| Compound | Case | Functional | Remark | Result |
|---|---|---|---|---|
| TS1 of Si-N scission by HF(aq) (silicon nitride modeled as the cluster Si(NH$_2$)$_3$-NH$_2$) | 6 further explicit waters, etchant at 1 mol/L, associative path; at this point: Si-F forms | B3LYP-D4/C-PCM | - | r(Si–N_leaving) 1.841 Å; absolute value of the imaginary frequency 154 cm^-1; silicon–fluorine separation along the forming bond 2.383 Å; entering group–reaction centre–leaving group angle 75 deg |
| TS2 structure on the Si–N cleavage pathway of SiF$_3$-N(CH$_3$)SiH$_3$ (a molecular model of SiCN) reacting with HF in water | 3 further explicit waters, etchant at 1 mol/L, associative path; at this point: H transfer | B3LYP-D4/C-PCM | - | r(Si–N_leaving) 1.794 Å; absolute value of the imaginary frequency 914 cm^-1 |
| the first transition state in the aqueous cleavage of the Si-N bond of Si(NHSiH3)F2-NHSiH3 (a cluster model of silicon nitride) by water (helped by NH3) | 3 further explicit waters, etchant at 1 mol/L, associative path; at this point: Si-O forms and H transfer | B3LYP-D4/C-PCM | - | r(Si–N_leaving) 1.697 Å; absolute value of the imaginary frequency 42 cm^-1; silicon–oxygen separation along the forming bond 2.625 Å; entering group–reaction centre–leaving group angle 83 deg |
| INT1 for aqueous HF/H$_3$O⁺ cleavage of the Si-N bond in SiF$_3$-NHSiF$_3$, a silicon nitride cluster model | 3 further explicit waters, etchant at 1 mol/L, its parts already together, associative path; at this point: adduct | B3LYP-D4/C-PCM | - | r(Si–N_leaving) 1.732 Å |
| second transition state in the aqueous cleavage of the Si-N bond of Si(NHSiH$_3$)$_2$(NH$_2$)-NHSiH$_3$ (a silicon nitride cluster model) by OH⁻ with N(CH$_3$)$_4$⁺ | 3 further explicit waters, etchant at 1 mol/L, its parts already together, associative path; at this point: H transfer | B3LYP-D4/C-PCM | - | r(Si–N_leaving) 1.999 Å; absolute value of the imaginary frequency 844 cm^-1 |
| TS3 for H2O-mediated Si-N bond rupture in SiF$_3$-N(CH$_3$)$_2$, a cluster representing SiCN, in aqueous solution | 3 further explicit waters, in pure water, associative path; at this point: 2 H transfers | B3LYP-D4/C-PCM | - | r(Si–N_leaving) 1.775 Å; absolute value of the imaginary frequency 681 cm^-1 |
| the transition state in the aqueous cleavage of the Si-N bond of Si(CH3)3-NHSiH3 (a cluster model of SiCN) by HF2⁻ with NH4⁺ | 3 further explicit waters, etchant at 1 mol/L, its parts already together, direct path with no adduct; at this point: Si-F forms and Si-N breaks | B3LYP-D4/C-PCM | - | r(Si–N_leaving) 1.930 Å; absolute value of the imaginary frequency 90 cm^-1; silicon–fluorine separation along the forming bond 2.569 Å; entering group–reaction centre–leaving group angle 173 deg |
| the third transition state in the aqueous cleavage of the Si-N bond of SiF3-NHCH3 (a cluster model of SiCN) by HF with H3O⁺ | 3 further explicit waters, etchant at 1 mol/L, its parts already together, associative path; at this point: Si-N breaks and H transfer | B3LYP-D4/C-PCM | - | r(Si–N_leaving) 2.735 Å; absolute value of the imaginary frequency 172 cm^-1 |
| second transition state (TS2) for breaking the Si-N bond of the Si3N4 model cluster SiF$_3$-N(SiH$_3$)$_2$ with HF in water | 6 further explicit waters, etchant at 1 mol/L, associative path; at this point: Si-O forms | B3LYP-D4/C-PCM | - | r(Si–N_leaving) 1.766 Å; absolute value of the imaginary frequency 65 cm^-1; silicon–oxygen separation along the forming bond 2.673 Å; entering group–reaction centre–leaving group angle 82 deg |
| the second transition state in the aqueous cleavage of the Si-N bond of SiF3-N(SiH3)2 (a cluster model of silicon nitride) by H3PO4 | 6 further explicit waters, etchant at 1 mol/L, associative path; at this point: H transfer | B3LYP-D4/C-PCM | - | r(Si–N_leaving) 1.812 Å; absolute value of the imaginary frequency 932 cm^-1 |
| first intermediate in the aqueous cleavage of the Si-N bond of Si(CH3)(OH)2-NHSiH3 (a cluster model of SiCN) by F⁻ with NH4⁺ | 3 further explicit waters, etchant at 1 mol/L, its parts already together, associative path; at this point: adduct | B3LYP-D4/C-PCM | - | r(Si–N_leaving) 1.741 Å; silicon–fluorine distance in the new bond 1.872 Å; angle between the newly bound group and the leaving group at the reaction center 86 deg |
| the second intermediate in the aqueous cleavage of the Si-N bond of Si(OH)F2-NHSiH3 (a cluster model of silicon nitride) by HF2⁻ with NH4⁺ | 3 further explicit waters, etchant at 1 mol/L, its parts already together, associative path; at this point: adduct | B3LYP-D4/C-PCM | - | r(Si–N_leaving) 1.955 Å |
| the gas-phase reaction Hf(MeCp)2(CH3)2 + cyclo[NHSiH2NHSiH2] → Hf(NHSiH2NHSiH2CH3)(MeCp)2(CH3) | second reactant: a molecular model of a silazane ring of two Si; surface modeled: silicon nitride | ωB97X-D3(BJ) | a structure keeps a stray imaginary mode | second reactant's reacting Si–N bond length 1.73 Å; Si–N Mayer bond order in the second reactant (reacting bond) 1.05; Hirshfeld charge of the reacting Si atom in the second reactant 0.42 e |
| second intermediate in the aqueous cleavage of the Si-N bond of Si(NH2)F2-NHSiH3 (a cluster model of silicon nitride) by HF with HCl | 3 further explicit waters, etchant at 1 mol/L, its parts already together, associative path; at this point: adduct | B3LYP-D4/C-PCM | - | r(Si–N_leaving) 1.821 Å |